Crystal, Space group, System, Method, Remark, Result
amorphous Si₃N₄ with 4.3×10¹⁴ cm⁻² NH₂ and 4.3×10¹⁴ cm⁻² NH, -, "tetrakis(tert-butoxo)hafnium adsorbed, A = 2.33 nm² per cell", transition-state theory on rev-vdW-DF2//r²SCAN+rVV10, not checked against measurements; one patch of a glass that a learned potential made; the slab has a lower form, log10 of the rate coefficient for molecular desorption in s⁻¹ at 150 °C 11.8
tungsten silicide WSi₂, "I4/mmm, No. 139", "free-standing (110) nanofilm (thickness 0.68 nm), slab of 3 atomic layers, ordered H adlayer (5.6 atoms/nm²) on the top surface, 300 K, transport along [11̄0]", PBEsol on rescaled r²SCAN geometries, not checked against measurements, ballistic conductance per unit width at E − E_F = -0.2 eV 5.97 G₀/nm; ballistic conductance per unit width at E − E_F = -0.1 eV 5.25 G₀/nm; ballistic conductance per unit width at E − E_F = +0.1 eV 3.90 G₀/nm; ballistic conductance per unit width at E − E_F = +0.2 eV 4.16 G₀/nm
amorphous InGaZnO4 of low density (4.75 g/cm³), -, "Ga atom (bonded to 4 O at 1.82 to 2.02 Å), defect-free, quenched sample 2", HSE06 on r²SCAN geometries, such values missed their lab check; a learned potential made the glass, nuclear quadrupole coupling constant C_Q of ⁷¹Ga 28.6 MHz
Ir(CH₂CHCH₂)(CO)₃* → Ir(CO)₃* + CH₂CHCH₂* over the Si-terminated (011) facet of IrSi (b < a < c), -, -, harmonic transition-state theory on optB88-vdW//rev-vdW-DF2, the same calculation in rev-vdW-DF2 missed its lab check on barriers, "log10 of the forward rate constant in s⁻¹ at 200 °C 11.4; log10 of the forward rate constant in s⁻¹ at 300 °C 11.8; log10 of the forward rate constant in s⁻¹ at 400 °C 12.1; log10 of the reverse rate constant in s⁻¹ at 300 °C, per site at unit coverages 3.9; log10 of the reactive sticking probability at 300 °C 0.0"
bulk Ir, Fm-3m, etch reaction Ir(s) + 2 HCl(g) + 3 CO(g) → IrCl2(CO)3(g) + H2(g), rev-vdW-DF2//r²SCAN+rVV10, only r2SCAN+rVV10 has a lab check's verdict, energy of the overall reaction per atom removed -1.33 eV
rhombohedral GeTe, -, tantalum-for-germanium substitution (TaGe), HSE06, -, "r_min(Ta–Te), charge state q = +3 2.60 angstrom; off-centre displacement of the Ta atom at charge +3 2.74 angstrom; r_min(Ta–Te), charge state q = +1 2.64 angstrom; off-centre displacement of the Ta atom at charge +1 2.84 angstrom; r_min(Ta–Ge), charge state q = 0 2.65 angstrom; off-centre displacement of the Ta atom at charge 0 2.81 angstrom"
titanium nitride TiN, "Fm3̄m, No. 225", "close-packed A-type step (square microfacet) on the N-terminated (111) surface, stepped (335) surface, terraces 9.5 Å across, non-reconstructed one-layer step, edge termination of second-lowest PBEsol formation energy with chemical potentials halfway between their limits, most undercoordinated atom Ti (3 neighbors), depleted in N by 1.3 atoms per repeat length relative to bulk and terraces", PBEsol, the same calculation in r2SCAN+rVV10 missed its lab check; the unreconstructed terrace may be unstable against steps, step formation energy per period at chemical potentials midway between the elemental limits -814 meV; step energy per unit length at chemical potentials midway between the pure-element limits -273.5 meV/Å; step formation energy per period in the Ti-rich limit (μ_Ti of pure Ti) -3406 meV; step formation energy per period in the N-rich limit (μ_N of pure N) 1777 meV
Si2N2O, Cmc21, "interstitial Na, in the lowest form on its migration path", r2SCAN, not checked against measurements, "lowest diagonal component of the elastic dipole tensor in its principal axes, for charge state +1 and a Fermi level at the valence band edge (positive if it swells the crystal) -1.5 eV; intermediate principal value of the elastic dipole tensor (positive = expansive) for charge state +1, Fermi level at the VBM -1.3 eV; P_1 in the +1 charge state for E_F = E_v (elastic dipole principal values ordered P_1 ≥ P_2 ≥ P_3, positive for dilatation of the crystal) 1.6 eV"
Si, -, "germanium-chromium pair (Ge_Si–Crᵢ), charge +1, spin 5/2, about C2v symmetry, nucleus: Si with 4 Si at 2.33 to 2.35 Å, 4.8 Å from the atom with the most spin, mean of 2 alike", PBEsol on HSE06 geometries, -, net unpaired spin inside the atomic Voronoi polyhedron 0.022 electrons
O vacancy holding one H in amorphous Ga-Zn oxide (Ga:Zn = 1:1), -, avg. over sites, HSE06 (relaxed in HSE06) + transition-state theory with r²SCAN prefactors, a learned potential made the glass; not checked against measurements, "log10 hopping rate [s⁻¹], easiest (lowest-E_a) H hop among metals, charge +1, 100 °C -11.9; log10 hopping rate [s⁻¹], easiest (lowest-E_a) H hop among metals, charge +1, 250 °C -4.7; log10 hopping rate [s⁻¹], easiest (lowest-E_a) H hop among metals, charge +1, 400 °C -0.7"
gas-phase reaction Rh(MeCp)(C4H6) → Rh(C4H6) + MeCp, -, C4H6: butadiene, a collision-limit estimate on ωB97M(2)//PBE0-D3(BJ), not checked against measurements; far from the other functionals, upper bound on log10(k∞/s⁻¹) at 200 °C -30.9; upper bound on log10(k∞/s⁻¹) at 300 °C -21.8; upper bound on log10(k∞/s⁻¹) at 400 °C -15.4
clean (0001) surface of ruthenium, -, "reaction AlMe3 → C3H8Al* + H* (by C-H scission; AlMe3 = trimethylaluminium) at a full inhibitor layer of acetic acid (bound by AcOH → C2H3O2* + ½ H2; 7.6 per nm²), less one molecule per cell,, A = 1.57 nm² per cell", rev-vdW-DF2//r²SCAN+rVV10, "not checked against measurements; the inhibitors move aside, over an unknown barrier", "ΔE, separated reactants → adsorbed products -0.78 eV"
"InMe3 adsorbed on hydroxylated anatase TiO2(001), with 4.7 terminal OH per nm²", -, "molecular adsorbate, areal density 0.78 nm⁻²", r²SCAN+rVV10, the real surface's reconstruction is left out, "deformation energy of the substrate 0.17 eV; adsorbate strain energy (distortion/interaction analysis) 0.09 eV; interaction term of the adsorption energy, with adsorbate and surface in their deformed geometries -1.24 eV; nonlocal vdW term of the adsorption energy -0.30 eV"
O interstitial in amorphous Ga-Zn-O (Ga:Zn = 5:1), -, "at a site where it rests at charge 0 as a peroxide ion, with O bonded to Zn at 2.05 Å, Ga at 2.11 Å, Ga at 2.34 Å, and O bonded to Ga at 1.83 Å", HSE06, "a learned potential made the glass; not checked against measurements, and a related check on crystals missed; one site in one model", (0/2-) transition level above the valence band 1.89 eV
nickel–rubidium neutral-atom pair in isolation, -, "head-on impact, CM-frame energies, lowest electronic state obtained", scalar-relativistic ωB97M-V, not checked against measurements, minimum internuclear distance at a collision energy of 1 eV 1.959 angstrom; minimum internuclear distance at a collision energy of 3 eV 1.726 angstrom; minimum internuclear distance at a collision energy of 10 eV 1.490 angstrom; minimum internuclear distance at a collision energy of 30 eV 1.265 angstrom; minimum internuclear distance at a collision energy of 100 eV 1.012 angstrom; minimum internuclear distance at a collision energy of 300 eV 0.801 angstrom
gaseous AsCl2(NHtBu), -, name: (tert-butylamino)dichloroarsine, B2GP-PLYP-D3(BJ)//ωB97X-D3(BJ), not checked against measurements, vertical IE 9.33 eV; adiabatic electron affinity (EA_a) 1.34 eV; vertical photodetachment energy of the anion 2.92 eV
"a 5-atom Cu cluster on bare θ-TaN(0001), ending in Ta", -, unreacted with the surface, PBEsol, "the same calculation in r2SCAN+rVV10 missed its lab check; a larger cell may hold a lower, longer shape", energy of the heaped or upright form less the flat-lying form 1.41 eV
indium phosphide InP, -, tantalum-for-indium substitution (TaIn), r²SCAN+rVV10, -, "r_min(Ta–P), charge state q = +2 2.41 angstrom; off-centre displacement of the Ta atom at charge +2 0.05 angstrom; r_min(Ta–P), charge state q = +1 2.44 angstrom; off-centre displacement of the Ta atom at charge +1 0.05 angstrom; r_min(Ta–P), charge state q = 0 2.45 angstrom; off-centre displacement of the Ta atom at charge 0 0.03 angstrom"
zinc-blende SiGe, -, "carbon-vacancy pair (CSi–VSi), an ordered alloy, charge +1, spin 1/2, about Cs symmetry, nucleus: Si with 4 Ge at 2.39 to 2.47 Å, 2.47 Å from the atom with the most spin, mean of 2 alike", HSE06, sensitive to the k-mesh; the isotropic part lacks core polarization, isotropic ²⁹Si hyperfine parameter A_iso -14.2 MHz; anisotropic ²⁹Si hyperfine constant b (A∥ = a + 2b) -3.89 MHz
tetragonal polymorph of ZrO₂ (P42/nmc) with titanium replacing 6.25% of the host cations, -, "epitaxially strained to the (001) plane of the polar phase at +1% biaxial strain, in its own lowest-energy orientation, single Zr₃₀Ti₂O₆₄ SQS", LDA, the same calculation in r2SCAN+rVV10 missed its lab check, "ε_r^S (static, mean) 43.9; clamped out-of-plane static dielectric constant with the c axis lying in the film plane 56.5; lowest principal low-frequency permittivity at constant strain, electronic plus ionic 19.5; intermediate principal static dielectric constant at constant strain 48.3; highest principal static relative permittivity at constant strain 63.8"
CH₃C(O)O* dissociation to CH₃CO* + O* at the (111) surface of copper, -, -, optB88-vdW//rev-vdW-DF2, not checked against measurements, energy of reaction with all species adsorbed separately 1.59 eV
reactant-side complex of the vapor-phase reaction between H₂O and Si(O)(OSiH₃)₂ that produces Si(OH)₂(OSiH₃)₂, -, "singlet; second reactant: a molecular model of a silanone, which is an Si=O; surface modeled: silica", r²SCAN-D4//ωB97X-D3(BJ), not checked against measurements, relative enthalpy at 298 K (vs. separated reactants) -90.1 kJ mol⁻¹
AlMe3 adsorbed on amorphous SiO2 with 4.1 OH per nm², -, "molecular adsorbate, areal density 0.69 nm⁻²", ωB97M-V//r²SCAN+rVV10, "the same calculation in r2SCAN+rVV10 missed its lab check; one small patch, and a learned potential made the glass; the surface is metastable, as it has a lower form; at best metastable, as a reacted form is lower in r2SCAN+rVV10", adsorption energy referenced to half a gas-phase Al2Me6 dimer -0.60 eV
Ge–H bond rupture by F⁻(aq) in the Ge model cluster GeH(GeH₃)F–H, -, "3 additional explicit water molecules, 1 M etchant, associative mechanism", LC-ωPBE-D3(BJ)/SMD//B3LYP-D4, "this method missed its lab check; no saddle was found, so a constrained structure stands in for it; in ωB97M-V/SMD it lies below a neighboring minimum, so is no barrier from that side", Gibbs free energy change at 25 °C from the separated reactants to transition state 1 (Ge-F bond-forming step) 34.2 kJ mol⁻¹